crystal & symmetry & system & theory & remark & result \\
\hline
orthorhombic Ba3Ga2N4 & No. 52 & mobile electrons & HSE06 + spin-orbit coupling & - & S at carrier concentration 1e+18 cm⁻³ and T = 900 K -520 μV K⁻¹; S at carrier concentration 1e+19 cm⁻³ and T = 900 K -324 μV K⁻¹; S at carrier concentration 1e+20 cm⁻³ and T = 900 K -147 μV K⁻¹ \\
Sr3TeSe2 & P-3m1 & - & r²SCAN+rVV10 and r²SCAN & - & conduction-band Fröhlich electron–phonon coupling constant 1.60; Eb (electron polaron) 39 meV; polaron effective mass m*p (electron) 0.53 m₀; Frohlich coupling strength for holes 2.06; polaron binding energy for holes 50 meV; hole polaron effective mass 1.1 m₀ \\
NdVO4 & I41/amd & at 600 K & r²SCAN & - & upper cut-off frequency enclosing 50% of the integrated spectral thermal conductivity κ(ω) for 100 nm grains 71 cm-1; upper cut-off frequency enclosing 90% of the integrated spectral thermal conductivity κ(ω) for 100 nm grains 285 cm-1 \\
orthorhombic RbOH (rubidium hydroxide) & No. 36 & holes & r²SCAN + spin-orbit coupling & - & peak τ-scaled power factor σS²/τ at 300 K 9.6 ×10¹⁰ W/(m K² s); peak τ-scaled power factor σS²/τ at 600 K 24 ×10¹⁰ W/(m K² s); peak τ-scaled power factor σS²/τ at 900 K 30 ×10¹⁰ W/(m K² s) \\
orthorhombic K2S3 (potassium trisulfide) & No. 36 & - & r²SCAN and r²SCAN+rVV10 & signs depend on the cell's orientation & bare electronic contribution to r33 12.8 pm/V; bare electronic contribution to r51 8.97 pm/V; bare electronic contribution to r13 7.20 pm/V; bare electronic contribution to r23 1.46 pm/V; bare electronic contribution to r42 1.21 pm/V \\
monoclinic La3AsO3 & No. 12 & temperature: 600 K & r²SCAN & - & phonon thermal conductivity in the a direction inside one 100 nm grain 0.99 W/(m K); lattice thermal conductivity along the b axis within a single 100 nm grain 1.9 W/(m K); lattice thermal conductivity κL of an individual 100 nm crystallite along the c axis 0.93 W/(m K) \\
orthorhombic La4O4SeS2 & No. 38 & - & r²SCAN & - & 44 component of the elastic stiffness tensor in Voigt notation 47.5 GPa; 55 component of the elastic stiffness tensor in Voigt notation 12.5 GPa; 66 component of the elastic stiffness tensor in Voigt notation 49.5 GPa \\
orthorhombic Nd3RuO7 & No. 38 & - & r²SCAN & - & single-axis rms displacement u_rms (Nd, 298 K) 0.088 angstrom; single-axis rms displacement u_rms (Ru, 298 K) 0.069 angstrom; single-axis rms displacement u_rms (O, 298 K) 0.103 angstrom \\
orthorhombic Mg14CdZnO16 & No. 47 & - & r²SCAN & - & single-axis rms displacement u_rms (Mg, 298 K) 0.066 angstrom; single-axis rms displacement u_rms (Cd, 298 K) 0.059 angstrom; single-axis rms displacement u_rms (Zn, 298 K) 0.068 angstrom; single-axis rms displacement u_rms (O, 298 K) 0.066 angstrom \\
Y2V2O7 & Fd-3m & - & r²SCAN+U & has imaginary modes; without LO-TO splitting & maximum zone-center phonon frequency (no LO-TO splitting) 745 cm-1 \\
orthorhombic SrMnO(BO3) & No. 62 & temperature: 600 K & r²SCAN+U & - & third-order anharmonic force in classically sampled thermal configurations as a percent of the harmonic force 19; four-phonon scattering as a percentage of all scattering of heat-carrying phonons 19; percentage of lattice thermal conductivity from wave-like tunnelling 30 \\
monoclinic CaAg2GaF8 & No. 10 & - & r²SCAN & - & magnetic moment 0.08 μ_B/atom \\